At the DD-PBE0 on HSE06 geometries level, Rh on Zn's site in wurtzite ZnO in P63mc (charge +2, spin 1/2, about Cs symmetry, nucleus: Zn with 4 O at 1.94 to 2.06 Å, 3.42 Å from the atom with the most spin, mean of 2 alike) shows a ⁶⁷Zn electric quadrupole coupling e²qQ/h of 22.0 MHz and an atomic spin population (Voronoi partitioning) of 0.004 electrons.